Formula  Symmetry  System  Theory  Remark  Result
Ca2Ni  Cmcm  (001) facet, 9.9-Å-thick slab  HISS  -  density of states within about 0.2 eV of the Fermi level 0.525 states/eV per atom
CoSc3Zn2  P4/mmm  -  SevenNet-0 (machine-learned potential)  -  lowest optical phonon at the zone centre (negative if imaginary) 66.43 cm⁻¹
FeH2O5P  C2/c  substitutional Mn on the Fe site (MnFe), 1/4 substitution  DFT-HSE06  not the ground state  calculated widest gap near the Fermi level 3.402 eV; calculated gap between filled and empty levels 3.402 eV; net spin moment of the cell 19 μB; largest spin moment on one atom 4.183 μB
B5As3Sb2  C2  (100) surface, 11.7 Å film  r2SCAN+D3(BJ)  -  calculated band gap 0.40 eV
FKSe2Zr  P21/m  (010) facet, 7.7-Å-thick slab  DFT-HSE06  -  electron affinity 3.00 eV
Mg2Cd2Se3Te  C2  Sb substituting for Se (site 2 of 2), 1 in 12  DFT-PBEsol  -  calculated gap between filled and empty levels 0.000 eV
Ag5Cu  P-3m1  -  EAM (force field)  -  bulk modulus 109 GPa
CeFe2P2  I4/mmm  substitutional La on the Ce site (LaCe), 1/5 substitution  DFT-r2SCAN  -  lattice constant a 3.787 Å; lattice constant c 10.40 Å; mean distance from the doped site to its 16 nearest neighbours 3.157 Å; change in volume per atom 1.639 %
AuCa2Pt  P4/mmm  (110) facet, 5.0-Å-thick slab  DFT-HSE06  doubtful: it includes the strain energy of another functional's geometry  surface energy 0.66 J/m²
IrLiO6Pb2  R3  substitutional Bi on the Pb site (BiPb) (site 2 of 2), 1/8 substitution  DFT-HSE06  -  substitution energy -0.53 eV
N2Nb3  R-3c  neutral N-site vacancy (VN), Nb-rich case, periodic cell with 40 atoms  DFT-r2SCAN  -  formation energy -0.20 eV
Fe3Pd4RuSc8  I4/mmm  -  SevenNet-0 (machine-learned potential)  -  formation energy -0.65 eV per atom
ILiNi2O6  R3  neutral I-site vacancy (VI), periodic cell with 40 atoms  DFT-PBEsol  -  mean outward shift of the defect site's first shell of neighbours 0.151 Å; largest shift of a host atom 1.503 Å
PbSSeSn  Pm  free-standing 2D crystal, layer number N = 1  HISS  doubtful  ionization potential 5.49 eV
ScZr8  P6/mmm  (10-10) facet, 14.9-Å-thick slab  DFT (LDA)  doubtful: it includes the strain energy of another functional's geometry  surface energy 2.12 J/m²
Au2Ag3In2  C2/m  (100) surface, 9.6 Å film  OFR2  doubtful: it includes the strain energy of another functional's geometry  surface energy 0.83 J/m²
Cu6GaIn  P-6m2  neutral antisite In on the Cu sublattice (InCu) (site 1 of 2), 24-atom supercell, referenced to the pure elements  DFT-HSE06  doubtful: it includes the strain energy of another functional's geometry  formation energy 0.97 eV
VW  Cmmm  (100) surface, 4.6 Å film  WC  doubtful: it includes the strain energy of another functional's geometry  surface energy 4.01 J/m²
AlB2-type B2Zr  -  substitutional Ga on the B site (GaB), 1/16 substitution  DFT-r2SCAN  -  substitution energy 2.67 eV
AlBa2Pt2  R-3m  (10-10) facet, 3.8-Å-thick slab  DFT-HSE06  -  calculated band gap 0.00 eV
Co3Si4Zr2  Cmce  (110) facet, 4.8-Å-thick slab  DFT-PBEsol  -  density of states within about 0.2 eV of the Fermi level 0.879 states/eV per atom
YMn2Al2C  P4/mmm  Ge substituting for C, 1 in 4  DFT-r2SCAN  -  substitution energy -0.62 eV
C4OTi5  Immm  (001) facet, 15.2-Å-thick slab  PBEsol+DMFT  -  largest lasting moment of a d shell in the paramagnet 0.083 μB; largest instantaneous moment of a d shell 1.539 μB; mass enhancement of the quasiparticles 1.141
BaCu6As2  P4/mmm  -  PBEsol+D3(BJ)  -  density of states within about 0.4 eV of the Fermi level 0.313 states/eV per atom